Q: What does r2SCAN+rVV10 give for KNiCoTe2 [I-4m2]?
A: The crystal density is 5.77 g/cm³, the E<sub>hull</sub> (compound itself excluded from the hull) is 95 meV per atom, the cohesive energy (E<sub>coh</sub>) is 3.56 eV per atom and the N(E<sub>F</sub>) is 0.45 per eV per atom.

Task: estimate the r2SCAN result for LiMnTaS<sub>3</sub> [P3m1].
Answer: mean atomic volume 17.0 A^3/atom

Q: What does r2SCAN+rVV10 give for Ti2Se5 [C2/m]?
A: The magnetic moment is 0.00 Bohr magnetons per atom.

Task: estimate the r2SCAN+U result for MgTi3O4 [Pm-3m].
Answer: crystal density 4.65 g/cm³ and E<sub>hull</sub> (compound itself excluded from the hull) 147 meV per atom

Q: What does r2SCAN+U give for Ni<sub>2</sub>TiSiO<sub>6</sub> [P-1]?
A: The largest site-resolved magnetic moment is 1.70 μ_B, the saturation magnetization is 0.00 T and the E(lowest non-FM order) − E(FM) is -5 meV per magnetic atom.

Q: What does r2SCAN give for Ag<sub>2</sub>InAlO<sub>4</sub> [Pnnm]?
A: The magnetic moment is 0.00 Bohr magnetons per atom.

Task: estimate the r2SCAN+rVV10 result for BaMo<sub>2</sub>O<sub>6</sub> [C2/c].
Answer: mean atomic volume 12.8 A^3/atom

Task: estimate the r2SCAN result for YMnScS<sub>4</sub> [Imma].
Answer: shear modulus G 28 GPa and modulus of elasticity in tension 75 GPa